1. gold tin antimonide AuSnSb2 (I-42d, #122), (110) slab, 9.0 Å thick layer: PBEsol+D3(BJ) (remark: doubtful: it includes the strain energy of another functional's geometry) surface energy 0.7 J/m^2
2. vanadium(III) fluoride (Pm-3m, #221), neutral vanadium vacancy, 32-atom supercell: DFT-PBEsol density of states within about 0.4 eV of the Fermi energy 0.458 states/eV per atom, DOS spin polarization near EF 99.41 %, cell spin magnetic moment 11 μB, largest atomic spin magnetic moment 1.617 μB
3. HgZn7S4Te4 (P3m1, #156), neutral S vacancy (site 4 of 4), 48-atom supercell: HSE03 calculated widest gap in the density of states around EF 0.458 eV, calculated energy gap between occupied and unoccupied states 0.458 eV
4. gold gallium sulfide AuGaS2 (Cc, #9), (010) slab, 16.8 Å thick layer: DFT-PBEsol surface energy 0.4 J/m^2
5. potassium sodium chromium fluoride K2NaCrF6 (Fm-3m, #225), Co on the Cr site, site fraction 1/4: BEEF-vdW (remark: doubtful: the moment doesn't fit the electron count, so bands are partly filled on this k-mesh) cell spin magnetic moment 12.59 μB, largest atomic spin magnetic moment 3.042 μB
6. aluminum molybdenum oxide Al2MoO6 (P42/mnm, #136): DFT-r2SCAN mean atomic volume 10 Å3/atom
7. MnAl2 (Fddd), Si substituting for Al, 25% Si: PBEsol+DMFT (remark: doubtful: the cells may differ in a second way, such as a distortion that only some of them made, so their differences needn't come from the stated change) largest persistent d-electron local moment in the paramagnet 1.324 μB, maximum instantaneous local moment of a d shell 2.308 μB
8. Fe-Al compound Fe4Al3 (I4/mmm, #139): DFT-PBEsol mean atomic volume 12 Å3/atom
9. ZnInAsSe (R3m), (11-20) surface, 4.2 Å film: DFT-r2SCAN calculated smallest valence-to-conduction band gap at the same k-point 2.245 eV
10. ScAgH4Cr2O10 (P-1), neutral H interstitial, 36-atom cell: r2SCAN+rVV10 cell spin magnetic moment 1 μB
11. titanium molybdenum nitride TiMo7N8 (P-6m2, #187): DFT-PBEsol density of states within about 0.4 eV of the Fermi energy 0.409 states/eV per atom
12. chromium selenide bromide, Sb on the Se site in a sheet, site fraction 1/12: HISS calculated widest gap in the density of states around EF 1.292 eV, calculated energy gap between occupied and unoccupied states 1.292 eV, cell spin magnetic moment 37 μB, largest atomic spin magnetic moment 3.367 μB
13. calcium indium oxide CaIn5O8 (F-43m, #216), Pb on the In site (4-fold site), site fraction 1/20: DFT (LDA) density of states within about 0.4 eV of the Fermi energy 0.076 states/eV per atom
14. K3ReH6 (Fm-3m), (110) surface, 6.0 Å film: PBEsol+SOC electron affinity χ 2.0 eV
15. GaAl2As2Sb (Imm2), (010) surface, 12.4 Å film: r2SCAN+D3(BJ)-ATM calculated smallest valence-to-conduction band gap at the same k-point 1.507 eV
16. magnesium beryllium telluride MgBe2Te3 (Cc, #9): PET-OMat-S+D3(BJ) (machine-learned potential) mean atomic volume 25 Å3/atom
17. copper iridium sulfide CuIrS2 (C2/m, #12), (100) slab, 5.8 Å thick layer: DFT-PBEsol (remark: doubtful: the cells may differ in a second way, such as a distortion that only some of them made, so their differences needn't come from the stated change) electron affinity χ 3.9 eV
18. (110) titanium monotelluride surface (Pnma, #62), 9.7 Å thick layer: DFT-PBEsol density of states within about 0.2 eV of the Fermi energy 1.084 states/eV per atom
19. zirconium niobium molybdenum sulfide ZrNb2MoS8 (P3m1, #156), Bi on the Nb site (site 1 of 2), site fraction 1/6: DFT-HSE06 (remark: doubtful: it includes the strain energy of another functional's geometry) energy of substitution 5.0 eV
20. CuBSSe (Cc, #9), Br on the S site, site fraction 1/10: DD-PBE0 calculated widest gap in the density of states around EF 0.948 eV, calculated energy gap between occupied and unoccupied states 0.860 eV, cell spin magnetic moment 1 μB, largest atomic spin magnetic moment 0.219 μB
21. Mn2Fe3Al4 (P-3m1), (10-10) surface, 7.1 Å film: DFT-r2SCAN net magnetization 1.3 μ_B/atom
22. Li2AgAsS4 (I-42m, #121): DFT-PBEsol conduction-band effective mass 0.49 m0
23. (11-20) Ti4SbN2S surface (P-6m2, #187), 7.9 Å thick layer: DFT-PBEsol density of states within about 0.2 eV of the Fermi energy 0.591 states/eV per atom
24. Sc-Pt-Ag-Zn compound Sc4Pt2AgZn (R-3m, #166), neutral Zn vacancy, 32-atom supercell: DFT-r2SCAN density of states within about 0.4 eV of the Fermi energy 0.632 states/eV per atom